1. BaLa4 (I4/mmm), (101) surface, 7.3 Å film: r2SCAN+SOC DOS near E_F (about ±0.2 eV) 1.686 states/eV per atom
2. CsH3O6P2 (P-1, No. 2), neutral oxygen vacancy (site 3 of 6), 24-atom supercell: r2SCAN+rVV10 calculated largest gap near E_F 4.445 eV, calculated E_gap (HOMO-LUMO) 4.445 eV
3. CGe4Sn5 (I-4, No. 82): WC calculated E_gap 0.00 eV
4. Cl6CsInV (P312, No. 149): r²SCAN (remark: not the ground state) length of lattice vector a 6.525 Å, length of lattice vector c 7.893 Å, ρ 2.917 g cm⁻³, mean nearest-neighbour distance 2.603 Å, shortest nearest-neighbor distance 2.486 Å
5. Br5InNa4(100) slab (I4/m, No. 87), 19.2-Å-thick slab: r²SCAN ionization energy 4.35 eV
6. Cd3Se4Sn(100) slab (I-42m, No. 121), 6.2-Å-thick slab: AM05 ionization energy 5.53 eV
7. At2Cd (R-3m, No. 166), two-dimensional (2D) nanosheet, 3 layers thick: MGGAC hole effective mass m_h* harmonically averaged over directions 0.653 mₑ
8. AlAu3Ga4Y2 (C222, No. 21), zirconium atom occupying an yttrium lattice site, on 1 of 6 sublattice sites: r²SCAN length of lattice vector a 5.746 Å, cell length b 5.773 Å, length of lattice vector c 11.43 Å, avg. dopant–NN distance (16 neighbors) 3.318 Å, ΔV_atom/V_atom -1.351 %
9. CoMoRu5W (Amm2, No. 38): BEEF-vdW DOS near E_F (about ±0.4 eV) 0.935 states/eV per atom
10. MnFe2Co (P-6m2), (11-20) surface, 7.3 Å film: vdW-DF-C09 (remark: doubtful) DOS near E_F (about ±0.2 eV) 1.331 states/eV per atom, spin polarisation near the Fermi level 0.28 %, highest spin magnetic moment among all atomic sites 2.669 μB
11. W2S2SeTe (Cm): PET-OMat-S+D3(BJ) (machine-learned potential) formation energy -0.61 eV/atom
12. GeO8Sc4 (C2/m, No. 12): r2SCANh calculated largest gap near E_F 4.923 eV, calculated E_gap (HOMO-LUMO) 4.923 eV
13. Co4InO8 (F-43m), (001) surface, 4.1 Å film: HSE12 (remark: doubtful: differences from other cells or methods may come from unequal k-meshes, smearings or other settings) calculated E_gap 2.36 eV
14. Tl3WO3F3 (R3): PBEsol photon energy at which the absorption coefficient reaches 10 μm⁻¹ 3.521 eV, optical reflectivity at a wavelength of 589 nm 16.18 %, refractive index at a wavelength of 589 nm 2.346, extinction coefficient at 589 nm 0.000, refractive index at a wavelength of 193 nm 1.859, extinction coefficient at 193 nm 1.344
15. Al11LaPd (P-1, No. 2), neutral aluminum vacancy (next to 10 Al), 26-atom supercell: PBEsol DOS near E_F (about ±0.4 eV) 0.435 states/eV per atom
16. CoNi5 (Amm2), Fe substituting for Ni (site 5 of 5), 1 in 30: r²SCAN length of lattice vector a 4.026 Å, cell length b 2.452 Å, length of lattice vector c 12.86 Å, avg. dopant–NN distance (12 neighbors) 2.467 Å, ΔV_atom/V_atom 0.324 %